- TiGe₃Te₈ [P2]: optB86b-vdW (remark: doubtful: it includes the strain energy of another functional's geometry) GeTe₂–TiTe₂ mixing energy (Pbcn endmembers as reference) 22.48 meV atom⁻¹
- Ti3GeTe8 [P2]: MACE-MPA-0 (machine-learned potential) (remark: doubtful: the cell and its end members may not have kept one structure) GeTe₂–TiTe₂ mixing energy (Pbcn endmembers as reference) 6.513 meV atom⁻¹